HSE06+D3(BJ) run on Mg₃TeSe₂ (Cmc2₁, No. 36) (remark: doubtful: it includes the strain energy of another functional's geometry) finished: ΔE_mix vs. P63mc MgTe and P63mc MgSe = 5.255 meV per atom